Computed values

When hexagonal TaSi₂(10-10) on an orthorhombic Sb₂S₃(100) substrate is calculated with r2SCAN+rVV10 (remark: this method failed a lab check: work of separation), the ideal work of separation is 1.66 J/m^2.
We ran r2SCAN+rVV10 on Pm-3m SrHg(110) on Pnma Sb2S3(100) (remark: this method failed a lab check: work of separation) and found that its ideal work of separation is 1.57 J/m^2.
When W(110)/ThO₂(110) is calculated with r2SCAN+rVV10 (remark: this method failed a lab check: a work of adhesion's change between two substrates), the ideal work of separation is 1.59 J/m^2, the adhesion work (no more than twice the surface energy of the metal) is 1.59 J/m^2 and the contact angle θ is 126 °.
When Ru(0001)/BaF₂(111) is calculated with r2SCAN+rVV10 (remark: this method failed a lab check: a work of adhesion's change between two substrates), the ideal work of separation is 0.57 J/m^2, the adhesion work (no more than twice the surface energy of the metal) is 0.57 J/m^2 and the contact angle θ is 146 °.
When Co(0001)/LiYF₄(112) is calculated with r2SCAN+rVV10 (remark: this method failed a lab check: a work of adhesion's change between two substrates), the ideal work of separation is 0.54 J/m^2, the adhesion work (no more than twice the surface energy of the metal) is 0.54 J/m^2 and the contact angle θ is 142 °.
We ran r2SCAN+rVV10 on Cmcm ZrSi(010) on Pm-3m SrTiO3(100) (remark: this method failed a lab check: work of separation) and found that its ideal work of separation is 1.95 J/m^2.
When tetragonal CdSnAs₂(110) on a tetragonal CuGaTe₂(110) substrate is calculated with r2SCAN+rVV10, the work of separation W_sep is 1.18 J/m^2, the distance between the closest film and substrate atoms is 2.35 Å and the interface dipole is 0.02 eV.
We ran r2SCAN+rVV10 on orthorhombic FeSi₂(010) on a monoclinic Y₂SiO₅(11-1) substrate and found that its ideal work of separation is 1.36 J/m^2, its shortest nearest-neighbor distance across the interface is 1.71 Å and its interface dipole is 2.41 eV.
We ran r2SCAN+rVV10 on tetragonal AlInAs₂(100) [zincblende (110)] on a tetragonal PbTiO₃(100) substrate and found that its ideal work of separation is 0.91 J/m^2, its shortest nearest-neighbor distance across the interface is 1.83 Å and its interface dipole is 1.17 eV.
When cubic BeS(110) on an orthorhombic Pb₃O₄(100) substrate is calculated with r2SCAN+rVV10, the ideal work of separation is 0.71 J/m^2, the shortest nearest-neighbor distance across the interface is 1.61 Å and the interface dipole is 0.96 eV.
We ran r2SCAN+rVV10 on orthorhombic LaYO₃(110) on a CrVO4-type InVO₄(011) substrate and found that its ideal work of separation is 2.10 J/m^2, its shortest nearest-neighbor distance across the interface is 2.09 Å and its interface dipole is -2.31 eV.
When orthorhombic InSbS₃(001) on a monoclinic Ta₂O₅(100) substrate is calculated with r2SCAN+rVV10, the ideal work of separation is 0.39 J/m^2, the shortest nearest-neighbor distance across the interface is 2.69 Å and the interface dipole is -0.39 eV.
We ran r2SCAN+rVV10 on tetragonal NbAs(101) on an orthorhombic CaNb₂O₄(010) substrate (remark: this method failed a lab check: work of separation) and found that its ideal work of separation is 1.51 J/m^2.
When antifluorite Ir₂P(100) on a hexagonal WS₂(0001) substrate is calculated with r2SCAN+rVV10 (remark: this method failed a lab check: work of separation), the ideal work of separation is 1.75 J/m^2.
We ran r2SCAN+rVV10 on trigonal Te(10-10) on an orthorhombic Bi₂O₂S(021) substrate and found that its ideal work of separation is 0.29 J/m^2, its shortest nearest-neighbor distance across the interface is 3.04 Å and its interface dipole is 0.23 eV.
We ran r2SCAN+rVV10 on tetragonal Pt₂Si(100) on a B32 LiGa(100) substrate and found that its ideal work of separation is 2.67 J/m^2, its shortest nearest-neighbor distance across the interface is 2.43 Å and its ΔΦ (Pt₂Si relative to LiGa) is 1.62 eV.